DFT results

Q: What does r²SCAN+rVV10 give for Mo(211) + 1.0 N/nm² (adsorbed on the bare surface) (cell area 0.97 nm²) (remark: r2SCAN+rVV10's magnetism here may be an artefact)?
A: The average Bader charge, before surface modification, on surface Mo atoms that receive 1 added N is -0.09 e, the average Bader charge on surface Mo atoms with 1 added N, after surface modification is 0.38 e, the initial mean bond distance to back-bonded Mo neighbors, intact bonds, for surface Mo that takes up 1 added N is 2.669 angstrom and the mean d(Mo–Mo) of intact back bonds, post-modification, surface Mo with 1 added N is 2.733 angstrom.